- V_O defect in the interface region of a-HfO2 on a-In2O3, 6.5 Å into the amorphous In2O3 from interface 1, total charge +1, reaction: H in the O vacancy → the vacancy + H on a nearby anion: HISS (remark: one path at one site in one model; not checked against measurements) E_a (forward) 2.15 eV, backward barrier 1.31 eV, energy change of the reaction (products minus reactants) 0.84 eV
- N on O's site in amorphous InGaZnO4 of low density (5.53 g/cm³), at an O site originally bonded to Ga at 1.81 Å, Ga at 1.90 Å, In at 2.14 Å: DFT (r2SCAN) (remark: a learned potential made the glass; not checked against measurements, and a related check on crystals missed; one site in one model) V_O filling energy per ½N2 (charge 0 vacant, -1 occupied, ε_F at the CBM, negative if energy is released) 0.71 eV, V_O filling energy per ½N2 (charge +2 vacant, -1 occupied, ε_F at the CBM, negative if energy is released) 1.41 eV
- tetragonal (P42/nmc) ZrO2 co-doped with 6.25 at.% Y and 6.25 at.% Ta (cation basis), stress-free, one quasi-random Zr28Y2Ta2O64 cell: hybrid DFT (HSE06) (remark: the same calculation in r2SCAN+rVV10 missed its lab check) mean static dielectric constant at fixed strain 51.8, smallest principal component of the clamped static dielectric tensor 20.4, intermediate principal static dielectric constant at constant strain 61.5, maximum principal static dielectric constant, strain-clamped 73.6
- aqueous cleavage of the Si-O bond of Si(OSi(OH)3)2F-OSi(OH)3 (a cluster model of SiO2) by HF with H3O⁺, 3 further explicit waters, etchant at 1 mol/L, its parts already together, associative path: ωB97M-V/SMD//B3LYP-D4 (remark: this method missed its lab check) largest free energy barrier at 25 °C measured from the reactants or any preceding minimum 67.8 kJ/mol, log10 of the Eyring rate constant per bond (s⁻¹) at 25 °C and 1 M preassociated etchant 0.9